Computed values

AlCNb2 MAX phase [P6_3/mmc], (10-10) facet, 10.8 Å thick by PBE → surface energy γ 2.81 J m⁻²
O4SiSn [Cmmm], (010) facet, 6.4 Å thick by PBE (remark: doubtful: it includes the strain energy of another functional's geometry) → surface energy γ 0.80 J m⁻²
Al2GeSiO7 [Cm], (010) surface, 7.8 Å film by PBEsol → surface energy γ 1.68 J m⁻²
α-SSn [Pnma], (110) facet, 3.8 Å thick by rev-vdW-DF2 (remark: doubtful: it includes the strain energy of another functional's geometry) → surface energy γ 0.40 J m⁻²
Cu3Au-type MnPt3, (111) facet, 6.7 Å thick by PET-OMat-S (machine-learned potential) → surface energy γ 1.61 J m⁻²
Ta [Im-3m], (001) surface, 16.4 Å film by PBE (remark: doubtful: it includes the strain energy of another functional's geometry) → surface energy γ 2.51 J m⁻²; vs expt.: Ta (Im-3m): mean surface energy = 2.5 J/m² (solid-vapor, at the melting point)
In4P2AsSb [Cm], (010) surface, 8.7 Å film by PBE → surface energy γ 0.43 J m⁻²
Cl3Li2N3NaSc3 [Cm], (010) facet, 15.0 Å thick by PBEsol → surface energy γ 1.07 J m⁻²
SSeSn [Imma], (110) facet, 8.0 Å thick by r2SCAN → surface energy γ 0.33 J m⁻²
Ti2SiGe [P21/m], (010) surface, 7.3 Å film by PET-MAD-S 1.6 (machine-learned potential) → surface energy γ 1.80 J m⁻²
CuPt-ordered AsGa2P, (11-20) facet, 7.8 Å thick by PBEsol → surface energy γ 0.75 J m⁻²
AlAsW [I4mm], (110) facet, 4.6 Å thick by PBEsol → surface energy γ 1.81 J m⁻²
O2V(R), (100) facet, 6.8 Å thick by PET-OMat-S (machine-learned potential) → surface energy γ 1.04 J m⁻²
CoHfIrSi2 [Cmme], (110) facet, 9.5 Å thick by WC (remark: doubtful: it includes the strain energy of another functional's geometry) → surface energy γ 2.22 J m⁻²
ThCr2Si2-type As2BaRh2, (101) facet, 7.7 Å thick by r2SCAN → surface energy γ 0.79 J m⁻²
D019 Ti3Sn [P63/mmc], (0001) surface, 7.0 Å film by PBE (remark: doubtful: it includes the strain energy of another functional's geometry) → surface energy γ 1.60 J m⁻²
NiAg2Al3 [P4/mmm], (110) surface, 6.3 Å film by PBE → surface energy γ 0.97 J m⁻²
Si2CGe [P3m1], (11-20) surface, 8.7 Å film by PBE+D3(BJ) (remark: doubtful: it includes the strain energy of another functional's geometry) → surface energy γ 0.52 J m⁻²
rutile O2W, (100) facet, 7.5 Å thick by WC (remark: doubtful: it includes the strain energy of another functional's geometry) → surface energy γ 1.75 J m⁻²
Al2Ga2O8Si [C2/m], (001) facet, 22.3 Å thick by MACE-MPA-0 (machine-learned potential) → surface energy γ 1.38 J m⁻²
zinc-blende CdSe [F-43m], (110) facet, 8.8 Å thick by revPBE (remark: doubtful: it includes the strain energy of another functional's geometry) → surface energy γ 0.19 J m⁻²
GaInN2 [I-42d], (110) facet, 3.4 Å thick by RPBE (remark: doubtful: it includes the strain energy of another functional's geometry) → surface energy γ 1.11 J m⁻²
rock-salt FK, (110) facet, 20.6 Å thick by r²SCAN+D3(BJ)-ATM → surface energy γ 0.55 J m⁻²
Na4S4Sn [P-42_1c], (001) facet, 3.5 Å thick by SevenNet-l3i5+D3(BJ) (machine-learned potential) → surface energy γ 0.49 J m⁻²
BIn2PSb2 [P3m1], (11-20) facet, 4.2 Å thick by PBE+D3(BJ) (remark: doubtful: it includes the strain energy of another functional's geometry) → surface energy γ 0.46 J m⁻²
PtCoO2 [R-3m], (11-20) surface, 8.6 Å film by r²SCAN+rVV10 (remark: doubtful: it includes the strain energy of another functional's geometry) → surface energy γ 2.31 J m⁻²
Ge2N2O [Cmc2_1], (010) facet, 11.7 Å thick by LDA (remark: doubtful: it includes the strain energy of another functional's geometry) → surface energy γ 1.76 J m⁻²
Na3PN2O6 [Imm2], (010) surface, 10.5 Å film by r2SCAN → surface energy γ 0.25 J m⁻²
InN2Sc [Pna2_1], (010) facet, 10.6 Å thick by PET-MAD-S 1.6+D3(BJ) (machine-learned potential) → surface energy γ 1.82 J m⁻²
N2TiW2Zr [Amm2], (010) facet, 10.6 Å thick by PET-MAD-S 1.6 (machine-learned potential) (remark: doubtful: the cells may differ in a second way, such as a distortion that only some of them made, so their differences needn't come from the stated change) → surface energy γ 2.64 J m⁻²
rock-salt CdS [Fm-3m], (001) surface, 10.8 Å film by PET-OMat-S+D3(BJ) (machine-learned potential) → surface energy γ 0.56 J m⁻²
Al3Ru2 [I4/mmm], (001) facet, 21.4 Å thick by optB86b-vdW (remark: doubtful: it includes the strain energy of another functional's geometry) → surface energy γ 1.51 J m⁻²